Simulation summary

## 1T-HfS2 (P-3m1, trigonal), Mn_i
r2SCAN+rVV10 results
minimum Mn–S interatomic distance in charge state +2: 2.53 Å
minimum Mn–S interatomic distance in charge state +1: 2.54 Å